Calculated properties

sinoite (disilicon dinitride oxide), substitutional Al impurity at the Si site by HSE06 => net spin moment (charge +1) 2 μB, net spin moment (charge 0) 1 μB, net spin moment (charge -1) 0 μB